DFT results

| Compound | Space group | System | Functional | Remark | Result | experiment |
|---|---|---|---|---|---|---|
| RuZnZr₂ | P4/mmm | constrained to the Ti₂RuZn lattice | DFT (LDA) | - | density of states within about 0.2 eV of the Fermi level 0.460 states/eV per atom; mean Fermi velocity 4.013 10⁵ m/s | - |
| Nb4VCrC2N4 | Cm | +3% biaxial strain in the (100) plane | DFT-PBEsol | without LO-TO splitting | highest zone-center phonon 624 cm⁻¹ | - |
| AgCaPd₂Zn₂ | P3̄m1 | - | SevenNet-l3i5 (machine-learned potential) | - | volume 18.3 Å³ per atom | - |
| MgZrPdGa | F-43m | - | PET-OMat-S (machine-learned potential) | - | bulk modulus 101 GPa | - |
| AuNiRh₄ | P4/mmm | - | DFT-r2SCAN | - | lattice constant a 2.716 Å; lattice constant c 11.27 Å; density 13.33 g/cm³; mean distance to the nearest neighbour 2.616 Å | - |
| TiCoGe | P63/mmc | on the lattice of MnCoGe | HISS | doubtful: the result may have an error that comes from the set-up or the analysis; without LO-TO splitting | highest zone-center phonon 312 cm⁻¹ | - |
| Li₂MgS₄Sb | I4̄2m | - | DFT-r2SCAN | - | density of states within about 0.2 eV of the Fermi level 0.412 states/eV per atom | - |
| In2Ga2AlAs3P2 | Cm | - | DFT-r2SCAN | doubtful | static dielectric constant 12.7 | - |
| O₄VZr | Pc | - | PET-OMat-S (machine-learned potential) | - | volume 11.1 Å³ per atom | - |
| GaKS₄Sn | I4̄ | -1.5% (001) biaxial strain | CAM-B3LYP | - | computed smallest direct gap 6.322 eV | unstrained GaKS4Sn (cubic, Pa-3): band gap 2.1 eV |
| BiRb₂Te₄Y | P2/m | - | vdW-DF-C09 | - | volume 37.1 Å³ per atom | - |
| MgNbRh₂ | P4/mmm | - | TM | - | density of states within about 0.2 eV of the Fermi level 0.910 states/eV per atom; mean Fermi velocity 3.635 10⁵ m/s | - |
| GaIn₂P₃Y₆ | C2/m | +1% biaxial strain parallel to (010), zero out-of-plane strain | DFT-PBEsol | without LO-TO splitting | highest zone-center phonon 308 cm⁻¹ | - |
| K₂NaO₈Ta | I4̄2m | - | AM05 | - | lowest optical phonon at the zone centre (negative if imaginary) 34.19 cm⁻¹ | - |
| Br₂Mg | R3̄m | - | PET-MAD-S 1.6+D3(BJ) (machine-learned potential) | - | volume 26.5 Å³ per atom | - |
| N₃Rb | R3̄m | - | DFT-HSE06 | - | computed smallest direct gap 5.408 eV | - |